magnesium cyanamide in No. 166, -1% strain applied along the [0001] axis | QSGW | calculated band-gap energy: 7.11 eV
CuInGa4Te8 in No. 111 | PET-OMAD-S (machine-learned potential) | bulk modulus K: 33 GPa
SrLaAu2P2 in No. 164 | GGA-PBEsol | lowest zone-center optical phonon frequency (negative if imaginary): 62.03 cm^-1 | phonon-limited in-plane resistivity ρab at 300 K: 55.77 μΩ·cm | phonon-limited electrical resistivity ρc at 300 K: 216.8 μΩ·cm | e-ph coupling constant: 0.366 | electronic mean free path ℓ at 300 K: 4.556 nm
MgBeZn4S6 in No. 156 | PET-OMat-S (machine-learned potential) | ΔEf: -0.92 eV per atom